Compound, Case, Theory, Remark, Result
amorphous oxide with a metal composition of In:Ga:Zn = 3:1:1, "In atom (bonded to 5 O and 1 H; to 6 O without the defect; 1.94 Å from the defect) at interstitial H (charge -1; as H on metal; nearest metals Zn at 1.7 Å, In at 1.9 Å, In at 3.0 Å, In at 3.3 Å and Ga at 3.4 Å)", r2SCAN, "not checked against measurements; a learned potential made the glass; usually not the lowest form at this charge; without the cell's charged background, about 0.2 eV higher per unit of positive charge; with the core hole its sign may differ", initial-state In 1s binding-energy shift (relative to its element's mean in the defect-free film) 0.27 eV; initial-state In 1s binding-energy shift (relative to the same atom without the defect) 0.26 eV
the V vacancy on Al/V-terminated D022 Al3V(112), ideal cut, PBEsol, not checked against measurements; uses lower magnetic states in which it wasn't relaxed; this ideal face wouldn't be stable in equilibrium, "effective formation energy (against the bulk, stoichiometric crystal at 300 °C) 0.10 eV"